First-principles data

Ga₄InZn₃La₂ in P4̄m2, #115
functional: DFT (r2SCAN)
absorption of a small sphere in water (400 to 700 nm): 11 μm²/μm³
absorption of a small sphere in water (700 to 1350 nm): 4.6 μm²/μm³

Y₃Ca₃Si₄ in Amm2, #38
functional: DFT (r2SCAN)
absorption of a small sphere in water (400 to 700 nm): 15 μm²/μm³
absorption of a small sphere in water (700 to 1350 nm): 5.0 μm²/μm³

GaCa₂Si₃ in Fmmm, #69
functional: DFT (r2SCAN)
absorption of a small sphere in water (400 to 700 nm): 20 μm²/μm³
absorption of a small sphere in water (700 to 1350 nm): 7.5 μm²/μm³

Al₅Ag₃Sr₂ in Ibam, #72
functional: DFT (r2SCAN)
absorption of a small sphere in water (400 to 700 nm): 23 μm²/μm³
absorption of a small sphere in water (700 to 1350 nm): 5.3 μm²/μm³

AuPdBa₂ in Fm3̄m, #225
functional: DFT (r2SCAN)
absorption of a small sphere in water (400 to 700 nm): 17 μm²/μm³
absorption of a small sphere in water (700 to 1350 nm): 11 μm²/μm³

Zn₅Pd₇La in Imm2, #44
functional: DFT (r2SCAN)
absorption of a small sphere in water (400 to 700 nm): 17 μm²/μm³
absorption of a small sphere in water (700 to 1350 nm): 5.5 μm²/μm³

TiCoPdZn in P4mm
functional: DFT (r2SCAN)
absorption of a small sphere in water (400 to 700 nm): 12 μm²/μm³
absorption of a small sphere in water (700 to 1350 nm): 5.7 μm²/μm³

ZnFe₆Ge in P6̄m2, #187
functional: DFT (r2SCAN)
absorption of a small sphere in water (400 to 700 nm): 14 μm²/μm³
absorption of a small sphere in water (700 to 1350 nm): 5.0 μm²/μm³

Ga₄Ni₅V in P4/mmm, #123
functional: DFT (r2SCAN)
absorption of a small sphere in water (400 to 700 nm): 18 μm²/μm³
absorption of a small sphere in water (700 to 1350 nm): 7.2 μm²/μm³

YLaS₂ in R3m, #160
functional: DFT (r2SCAN)
absorption of a small sphere in water (400 to 700 nm): 37 μm²/μm³
absorption of a small sphere in water (700 to 1350 nm): 6.4 μm²/μm³

ZnRhNiNb in I4̄m2, #119
functional: DFT (r2SCAN)
absorption of a small sphere in water (400 to 700 nm): 9.4 μm²/μm³
absorption of a small sphere in water (700 to 1350 nm): 3.5 μm²/μm³

AlPd₂Mg₂ in C2/c, #15
functional: DFT (r2SCAN)
absorption of a small sphere in water (400 to 700 nm): 20 μm²/μm³
absorption of a small sphere in water (700 to 1350 nm): 3.9 μm²/μm³

RuNi₂Y₃ in P4/mmm, #123
functional: DFT (r2SCAN)
absorption of a small sphere in water (400 to 700 nm): 21 μm²/μm³
absorption of a small sphere in water (700 to 1350 nm): 6.2 μm²/μm³

Ga₃Zn₃Ti in R3̄m, #166
functional: DFT (r2SCAN)
absorption of a small sphere in water (400 to 700 nm): 9.9 μm²/μm³
absorption of a small sphere in water (700 to 1350 nm): 5.2 μm²/μm³

Ir₂SrSi₂ in P4/nmm, #129
functional: DFT (r2SCAN)
absorption of a small sphere in water (400 to 700 nm): 20 μm²/μm³
absorption of a small sphere in water (700 to 1350 nm): 5.9 μm²/μm³

Zn₂RhBa in R3m, #160
functional: DFT (r2SCAN)
absorption of a small sphere in water (400 to 700 nm): 22 μm²/μm³
absorption of a small sphere in water (700 to 1350 nm): 6.8 μm²/μm³

GaAuZr₄N₂ in P6̄m2, #187
functional: DFT (r2SCAN)
absorption of a small sphere in water (400 to 700 nm): 16 μm²/μm³
absorption of a small sphere in water (700 to 1350 nm): 4.5 μm²/μm³

Al₈HfY₃ in P3m1, #156
functional: DFT (r2SCAN)
absorption of a small sphere in water (400 to 700 nm): 11 μm²/μm³
absorption of a small sphere in water (700 to 1350 nm): 4.6 μm²/μm³

Mn₂NiO₆ in P3̄1m, #162
functional: r2SCAN+U
absorption of a small sphere in water (400 to 700 nm): 7.6 μm²/μm³
absorption of a small sphere in water (700 to 1350 nm): 11 μm²/μm³

InCuTi in P6₃/mmc, #194
functional: DFT (r2SCAN)
absorption of a small sphere in water (400 to 700 nm): 17 μm²/μm³
absorption of a small sphere in water (700 to 1350 nm): 5.2 μm²/μm³

AuSb₃S in P2₁/m, #11
functional: r2SCAN+rVV10
absorption of a small sphere in water (400 to 700 nm): 10 μm²/μm³
absorption of a small sphere in water (700 to 1350 nm): 2.6 μm²/μm³

Hf2NbRh5 in Pbam
functional: DFT (r2SCAN)
absorption of a small sphere in water (400 to 700 nm): 10 μm²/μm³
absorption of a small sphere in water (700 to 1350 nm): 4.5 μm²/μm³

Sn₂Pd₄YLa in R3̄m, #166
functional: DFT (r2SCAN)
absorption of a small sphere in water (400 to 700 nm): 23 μm²/μm³
absorption of a small sphere in water (700 to 1350 nm): 8.7 μm²/μm³

Al₃MnCa₃Si₂ in P6̄2m, #189
functional: DFT (r2SCAN)
absorption of a small sphere in water (400 to 700 nm): 13 μm²/μm³
absorption of a small sphere in water (700 to 1350 nm): 4.8 μm²/μm³

RuNiMnSi in F4̄3m, #216
functional: DFT (r2SCAN)
absorption of a small sphere in water (400 to 700 nm): 12 μm²/μm³
absorption of a small sphere in water (700 to 1350 nm): 6.7 μm²/μm³

Co₂LuGe₂ in I4/mmm, #139
functional: DFT (r2SCAN)
absorption of a small sphere in water (400 to 700 nm): 17 μm²/μm³
absorption of a small sphere in water (700 to 1350 nm): 6.4 μm²/μm³

NbVNiRh in Pmmm
functional: DFT (r2SCAN)
absorption of a small sphere in water (400 to 700 nm): 11 μm²/μm³
absorption of a small sphere in water (700 to 1350 nm): 3.4 μm²/μm³

Ba2Cu5Si4 in C2/m
functional: DFT (r2SCAN)
absorption of a small sphere in water (400 to 700 nm): 18 μm²/μm³
absorption of a small sphere in water (700 to 1350 nm): 6.4 μm²/μm³

Mo₂VTaB₄ in Amm2, #38
functional: DFT (r2SCAN)
absorption of a small sphere in water (400 to 700 nm): 14 μm²/μm³
absorption of a small sphere in water (700 to 1350 nm): 5.1 μm²/μm³

AuCuHf₄ in P4/mmm, #123
functional: DFT (r2SCAN)
absorption of a small sphere in water (400 to 700 nm): 12 μm²/μm³
absorption of a small sphere in water (700 to 1350 nm): 5.3 μm²/μm³

GaCu₃Pd₁₂ in P4/mmm, #123
functional: DFT (r2SCAN)
absorption of a small sphere in water (400 to 700 nm): 18 μm²/μm³
absorption of a small sphere in water (700 to 1350 nm): 3.7 μm²/μm³

PdCo₂Te₄ in Fd3̄m, #227
functional: DFT (r2SCAN)
absorption of a small sphere in water (400 to 700 nm): 15 μm²/μm³
absorption of a small sphere in water (700 to 1350 nm): 6.9 μm²/μm³